rutile nickel difluoride by RPBE//rev-vdW-DF2 (remark: not checked against measurements; open d shells are described poorly without a U) -> formation energy -1.65 eV/atom; vs expt.: formation enthalpy = -667.3 kJ/mol (298 K)